1. bilayer of α-In2Se3 (fourfold side down) with its upper layer shifted 5/6 of the cell's long diagonal from AbBcA AbBcA stacking, sites lettered from the bottom, anions in capitals, AbBcA BcCaB is at 1/3: r2SCAN+rVV10 (remark: not checked against measurements; rough, as the gap is nearly or fully closed; a layer's own planes slip at some shifts, so it may keep its form only by symmetry) energy relative to AbBcA BcCaB stacking 53.00 meV per unit cell, interlayer distance between facing atomic planes 3.350 angstrom, electrostatic potential jump from the vacuum below to the vacuum above -2466.4 mV
2. bilayer of α-In2Se3-type Ga2Se3 (fourfold side down) in AbBcA AbBcA stacking, stacking order: bottom → top, anions: uppercase: r2SCAN+rVV10 (remark: not checked against measurements) energy relative to AbBcA BcCaB stacking 77.58 meV per unit cell, interlayer distance between facing atomic planes 3.954 angstrom, electrostatic potential jump from the vacuum below to the vacuum above -2515.4 mV